Formula  Symmetry  Theory  Remark  Result
(0001) Li2NbO3 surface  R-3c  r²SCAN  -  surface energy 1.20 J/m²
La5Ti4OsO18  R3  r²SCAN+U  -  density 6.47 g/cm³
(210) Ti2NbSn surface  P42/mmc  r²SCAN  -  surface energy 1.72 J/m²
Sr2FeAuS4  Cmc21  r²SCAN  -  net moment 0.00 μB per atom
Ca3Mg2As2S2  P-3m1  r²SCAN  -  volume 23.3 Å³ per atom
Ge2TaSe4  P-6m2  r²SCAN+rVV10  -  theoretical band gap 0.00 eV
BaPbSn  Pnma  r²SCAN+rVV10  -  energy of formation -0.65 eV per atom
PmScSiO5  P21/c  r²SCAN+rVV10  4f moments left out  net moment 0.00 μB per atom
FeCrTe5  P21/c  r²SCAN+rVV10  the magnetic order is undecided  largest atomic moment 3.22 μB; magnetisation 0.19 T; size of the spin polarisation at Fermi level 54 %; lead of parallel spins over the best other order -28 meV per magnetic atom
RbMnAs  P4/nmm  r²SCAN+rVV10  -  bulk modulus 28 GPa
Zn4In2O6(O2)  P2/m  r²SCAN  -  net moment 0.00 μB per atom
Ni2WO5  P21/c  r²SCAN+U  -  energy of formation -1.68 eV per atom
Zn3SnO5  Pmn21  r²SCAN+rVV10  -  energy of formation -1.75 eV per atom
CrSnS3  R3c  r²SCAN  -  net moment 0.47 μB per atom
CuFeRu2O6  C2/m  r²SCAN+U  the magnetic order is undecided  largest atomic moment 3.86 μB; magnetisation 0.21 T; size of the spin polarisation at Fermi level 50 %
(012) TlCd3O(OH)4F3 surface  P1  r²SCAN+rVV10  -  surface energy 0.75 J/m²